Calculated properties

Crystal	Space group	Case	Functional	Remark	Result
diamond-cubic Ge	-	substitutional C impurity paired with a substitutional N impurity, q=-2, S=1/2, approx. C1, expt. lattice	PBEsol on HSE06 geometries	probably depends on the cell's size	total carbon spin population 0.00 electrons; total germanium spin population 1.00 electrons; total nitrogen spin population 0.00 electrons
GaMe3 adsorbed on bare tetragonal W2N(001), of the β-Mo2N type	-	0.68 intact molecules per nm²	r²SCAN+rVV10	the surface is metastable, as it has a lower form; at best metastable, as a reacted form is lower in r2SCAN+rVV10	adsorption-induced deformation energy of the surface 0.28 eV; adsorbate preparation energy 0.87 eV; adsorbate-surface interaction energy E$_{int}$ at the adsorbed geometry -2.73 eV; nonlocal vdW term of the adsorption energy -0.63 eV
InGaZnO$_4$	P2/m, no. 10	N-on-O substitution paired with a N-on-O substitution, Ga and Zn ordered in rows, charge -1, spin 1/2, on the O site with 2 Ga and 2 Zn at a mean 2.03 Å and the O site with 2 Ga and 2 Zn at a mean 2.03 Å, about C1 symmetry, nucleus: In with 6 O at 2.15 to 2.22 Å, 3.23 Å from the atom with the most spin	HSE06	the isotropic part lacks core polarization	smallest-magnitude principal value of the ¹¹⁵In hyperfine tensor -25.6 MHz; principal ¹¹⁵In hyperfine coupling constant of intermediate magnitude -25.8 MHz; largest-magnitude principal component of the indium-115 hyperfine interaction -26.4 MHz
reaction in water in which HO$_2$⁻ retains its O–O bond while cleaving the Ti–O bond of a Ti(OH)$_3$-OTi(OH)$_3$ cluster used to model TiO$_2$	-	extra explicit waters: 3, etchant: 1 M, path: new group binds to the metal first	ωB97M-V/SMD//B3LYP-D4	this method missed its lab check; includes the metal's uptake of water; the metal may hold too few waters; forms with a further bridge, which can be much lower, were left out	electronic energy of the hydrogen-transfer transition state (TS2) referenced to the infinitely separated reactants -117.1 kJ/mol; relative electronic energy of TS3 (H transfer, separated reactants set to zero) -131.6 kJ/mol
initially adsorbate-free Al(111) slab with Cl added at an areal density of 1.2 nm⁻²	-	recoil ejection of AlCl from the surface, kick along the outward normal to the group fragment of 1 Al and 1 Cl as a whole, which has 6 Al-Al bonds to the surface and whose Al lies 2.18 Å below the highest atom, 0.83 nm² cell at 0 K, one trajectory after a recoil of 2.819 eV	r²SCAN molecular dynamics	-	force pulling the fragment of 1 Al and 1 Cl back (at 17.19 fs) 0.44 eV/Å; force pulling the fragment of 1 Al and 1 Cl back (at 35.85 fs) 1.09 eV/Å; force pulling the fragment of 1 Al and 1 Cl back (at 57.03 fs) 1.48 eV/Å; force pulling the fragment of 1 Al and 1 Cl back (at 80.34 fs) 1.26 eV/Å; force pulling the fragment of 1 Al and 1 Cl back (at 115.4 fs) 0.66 eV/Å; force pulling the fragment of 1 Al and 1 Cl back (at 162.15 fs) 0.29 eV/Å
(111) face of bare gold	-	ordered monolayer of the alcohol C18H38O (R-OH → RO* + ½ H2, R = octadecyl)	BEEF-vdW on rev-vdW-DF2 geometries	not checked against measurements; without the herringbone reconstruction; a small difference, which magnifies errors	ΔE per added molecule (3.92 → 4.58 molecules/nm², ΔE < 0 favorable) -0.2 eV; ΔE per added molecule (4.58 → 5.49 molecules/nm², ΔE < 0 favorable) 0.7 eV
gas-phase ligand exchange NiCp(NO) + AlCl3 → NiCl(NO) + AlCpCl2	-	-	PW6B95-D3(BJ)//ωB97X-D3(BJ)	not checked against measurements; spin-contaminated	298 K reaction enthalpy 84.6 kJ/mol
Ru(C$_2$H$_4$)Cl(CO)$_3$* fragmentation step giving RuCl(CO)$_3$* + C$_2$H$_4$* on a RuAl(110) slab with an Al/Ru mixed termination	-	-	harmonic transition-state theory on r²SCAN+rVV10//rev-vdW-DF2	the same calculation in rev-vdW-DF2 missed its lab check on barriers; a ligand is bound by another atom than usual; no saddle was found on the path; the slab's lower magnetic state isn't used	lg(k$_{fwd}$/s⁻¹) at 200 °C 3.7; lg(k$_{fwd}$/s⁻¹) at 300 °C 6.1; lg(k$_{fwd}$/s⁻¹) at 400 °C 7.8
SnF4(001)	-	reaction Sn* + F* + Hdmae(g) → Sn(dmae)* + HF(g) (dmae = 2-dimethylaminoethoxide) at a top Sn atom (originally bonded to 6 F), 1.65 nm² cell	rev-vdW-DF2//r²SCAN+rVV10	not checked against measurements	energy of reaction for ligand uptake -1.56 eV
amorphous SiO$_2$ with an amorphous HfO$_2$ overlayer	-	Hf atom (bonded to 5 O at 1.95 to 2.12 Å; 4.5 Å from the defect's centre; 1.3 Å into the amorphous HfO2 from the interface) at an O vacancy with added H (charge +3; 0.9 Å into the amorphous HfO2 from the interface) in a stack	PBEsol ΔSCF on HSE06 geometries	atoms' shifts narrowly missed their lab check; one small model of the interface; includes a wider rearrangement of the stack; atoms move off their sites; the passivant doesn't stay bonded at the defect; the frozen core made Hf's shifts 21% too large in test molecules	core-level shift (CLS) of Hf 4f from its mean binding energy inside the pristine (defect-free) amorphous HfO$_2$ 0.89 eV; ΔE$_{init}$(Hf 4f) relative to the mean binding energy inside defect-free a-HfO$_2$ 0.78 eV; screening contribution to the Hf 4f binding-energy shift with respect to the average inside the a-HfO$_2$ without the defect 0.11 eV
rutile SnO$_2$	P4$_2$/mnm, no. 136	S-on-O substitution, total magnetic moment 0 μB for q = +6 and 1 μB for q = +5, metastable configuration at q = +5	HSE06	it has rearranged away from the named sites; one charge is never the lowest (negative U); the same atoms are lower as another defect; an unsure charge correction; one vibration describes it poorly; such values missed their lab check	dimensionless Huang–Rhys coupling constant S for the defect relaxing in charge state +6 from its charge +5 geometry 47; effective mode energy in charge state +6, one-dimensional +6/+5 configuration coordinate 58 meV; effective mode energy in charge state +5, one-dimensional +6/+5 configuration coordinate 24 meV
TaC	Fm$\bar{3}$m, no. 225	Fe diffusing by the vacancy mechanism, C-substitutional, in a pair with V_C, rich limits at Δμ$_i$ = 0 or zero vacancy formation energy, whichever is reached first, without other compounds	optB86b-vdW on r²SCAN geometries	the same calculation in r2SCAN missed its lab check; diffusion in real samples may be far faster	diffusion activation energy at the equilibrium vacancy concentration under Ta-rich conditions 2.28 eV; diffusion activation energy at the equilibrium vacancy concentration under C-rich conditions 2.88 eV
Ga$_7$AlAs$_8$	F$\bar{4}$3m, no. 216	Zr-on-Al substitution, alloy with ordered site occupancies, growth conditions best suited to forming the defect, μ_Zr − μ_Zr(elemental) = -2.46 eV, μ_Al − μ_Al(elemental) = -1.04 eV	r²SCAN with HSE06 band edges	not checked against measurements	formation energy at the VBM for charge state +1 1.52 eV; formation energy at the VBM for charge state 0 2.64 eV; energy of defect formation with the Fermi level at the gap centre 2.26 eV
aqueous conversion of [In(CH2N5)2(OH)(H2O)3] (distorted octahedral, singlet, ligand bound by 2 ring N) to [In(CH2N5)(CH3N5)(OH)2(H2O)2] (octahedral, singlet, ligand bound by 2 ring N, protonated at ring N)	-	balanced by liquid water; ligand, in any protonation state: 5-aminotetrazolate	ωB97M-V/SMD//B3LYP-D4 with no outer waters	not checked against measurements	standard free energy change ΔG° at 25 °C -1.2 kJ/mol
Si$_2$N$_2$O	-	recoil event initiated on the oxygen sublattice, sinoite lattice with c < b < a, 2-fold Si-coordinated site, cell size 200 atoms, temperature 0 K, [-0.15 1 0.99] knock-on, 64° off the vector to a bonded neighbour, O atom 3.3 Å ahead with a lateral offset of 0.7 Å	r²SCAN molecular dynamics	this method missed its lab check in oxides; from the kinematics of one head-on collision with a free atom	kinematic threshold energy E$_{th}$ of incident H ions for any lasting lattice damage 67.3 eV; kinematic threshold energy E$_{th}$ of incident He ions for any lasting lattice damage 23.4 eV; kinematic threshold energy E$_{th}$ of incident B ions for any lasting lattice damage 15.6 eV; kinematic threshold energy E$_{th}$ of incident F ions for any lasting lattice damage 15.1 eV; kinematic threshold energy E$_{th}$ of incident Ar ions for any lasting lattice damage 18.4 eV; kinematic threshold energy E$_{th}$ of incident As ions for any lasting lattice damage 25.9 eV
Rh(CO)2 adsorbed on Rh(111) precovered with 2.5 I per nm²	-	1.57 nm² cell	rev-vdW-DF2	this method missed its lab check on clean surfaces; a ligand is bound by another atom than usual	E$_{form}$ using solid Rh and CH$_4$, H$_2$O and H$_2$ gases as references 2.53 eV
aqueous oxidation of the Si-As bond of SiF3-AsH2 (a cluster model of arsenic-doped silicon) by HO2⁻	-	extra explicit H2O: 3, etchant: 1 mol/L, reaction type: multistep oxidation	ωB97M-V/SMD//B3LYP-D4	this method missed its lab check	free energy of activation ΔG$_{act}$ (25 °C, max. rise from reactants or any prior minimum) 47.4 kJ/mol; log10(k$_{Eyring}$/s⁻¹) per bond at 25 °C with 1 mol/L etchant 4.5
cluster of 4 Pd atoms on the clean β-Si$_3$N$_4$(0001) surface	-	lowest-energy isomer identified, without surface reaction	rev-vdW-DF2	the same calculation in r2SCAN+rVV10 missed its lab check; a much lower form may have been missed; the surface is metastable, as it has a lower form	energy gain per atom on clustering of isolated adatoms (positive if clustering is favourable) -0.09 eV; binding energy of one atom to the rest of the adsorbed cluster, relative to an isolated adatom (positive if bound) -0.43 eV; formation energy per atom relative to the bulk metal 0.06 eV; per-atom atomization energy of the supported cluster, to free atoms and the bare surface 3.96 eV; energy required to break up into separate 2- and 2-atom clusters on the surface -0.43 eV
alpha-Ga$_2$O$_3$	R$\bar{3}$c, no. 167	Co-on-Ga substitution	r²SCAN with HSE06 band edges	less sure for a partly filled d or f shell; the host's gap may be too narrow; this method missed its lab check	trap level E$_t$ − E$_v$ (+2/+1) 0.84 eV; trap depth E$_c$ − E$_t$ (+2/+1) 3.80 eV; trap level E$_t$ − E$_v$ (+1/0) 1.53 eV; trap depth E$_c$ − E$_t$ (+1/0) 3.11 eV; trap level E$_t$ − E$_v$ (0/-1) 3.31 eV; trap depth E$_c$ − E$_t$ (0/-1) 1.33 eV
α-cristobalite SiO$_2$(101) slab terminated with Cl at an areal density of 4.9 nm⁻²	-	etch step (*O)SiCl3 + HCl(g) + H2O(g) → *OH + H2O(g) + SiCl4(g) (HCl breaking the last Si-O back bond, with H2O as the proton's relay; once the site has reacted with 2 HCl), periodic slab with a lateral area of 1.63 nm²	HSE06-D3(BJ)//r²SCAN+rVV10 with a CCSD(T) cluster correction	r2SCAN+rVV10 missed its lab check on barriers	E(TS) − E(adsorbed reactants) 1.81 eV; saddle-point energy relative to the separated-reactant asymptote 1.26 eV; energy barrier for the back reaction from the adsorbed product complex 1.78 eV; overall activation energy (maximum energy rise from any state to any later state, desorption included) 1.81 eV
gas-phase protolysis SiH(N(CH3)2)3 + CH3OH → SiH(N(CH3)2)2(OCH3) + HN(CH3)2	-	-	transition-state theory with Eckart tunneling on r²SCAN-D4//ωB97X-D3(BJ)	the same calculation in ωB97M-V missed its lab check on rates	log10(k$_∞$/cm³ molecule⁻¹ s⁻¹) at 100 °C -22.4; log10(k$_∞$/cm³ molecule⁻¹ s⁻¹) at 200 °C -20.9; log10(k$_∞$/cm³ molecule⁻¹ s⁻¹) at 300 °C -19.9; log10(k$_∞$/cm³ molecule⁻¹ s⁻¹) at 400 °C -19.1
gas-phase ligand exchange Ti(CH3)CpCl2 + Al(CH3)3 → Ti(CH3)2CpCl + Al(CH3)2Cl	-	-	ωB97M-V//ωB97X-D3(BJ)	-	Eckart κ(T) for the highest transition state at T = 100 °C 1; Eckart κ(T) for the highest transition state at T = 200 °C 1; Eckart κ(T) for the highest transition state at T = 300 °C 1; Eckart κ(T) for the highest transition state at T = 400 °C 1
RuCp2 adsorbed on AlN(10-10), with one F on each top Al and one H on each top N	-	1.08 intact molecules per nm²	r²SCAN+rVV10	-	shortest nonbonded C···H distance between adsorbate C and surface H 2.42 Å; largest-magnitude change in C-C bond length on adsorption (signed) 0.011 Å
homogeneous gas-phase protolytic reaction between Zr(NH$_2$)$_2$Cl$_2$ and NH$_3$ producing Zr(NH$_2$)$_3$Cl and HCl	-	-	collision-limit rate theory on CCSD(T)//ωB97X-D3(BJ)	the same calculation in ωB97M-V missed its lab check on rates; no saddle was found, and the real rate may be far lower	log10 k$_∞$ at 100 °C (upper limit, k$_∞$ in cm³ molecule⁻¹ s⁻¹) -22.7; log10 k$_∞$ at 200 °C (upper limit, k$_∞$ in cm³ molecule⁻¹ s⁻¹) -19.9; log10 k$_∞$ at 300 °C (upper limit, k$_∞$ in cm³ molecule⁻¹ s⁻¹) -18.0; log10 k$_∞$ at 400 °C (upper limit, k$_∞$ in cm³ molecule⁻¹ s⁻¹) -16.6